Calculated properties

Ca₂SSe [P4/mmm], ε_biax = +0.75% in the (001) plane
functional: DFT-PBEsol
average volume per atom: 24 A^3/atom

Co₄Ni₄AsP₃ [I4mm], P = 10 GPa
functional: DFT-r2SCAN
average volume per atom: 11 A^3/atom

YRhPt [Imma]
functional: MACE-MPA-0 (machine-learned potential)
average volume per atom: 19 A^3/atom

TiAgCu₄ [F4̄3m]
functional: r2SCAN-L
average volume per atom: 13 A^3/atom